WAg intermetallic (Cmme, no. 67), (0 1 0) surface plane, slab thickness = 8.9 Å by r2SCAN+D3(BJ)-ATM (remark: doubtful: it includes the strain energy of another functional's geometry) -> surface energy 2.1 J/m2
Au2Zn2Al (Cmc21) by PET-OMat-S (machine-learned potential) -> formation energy -0.3 eV/atom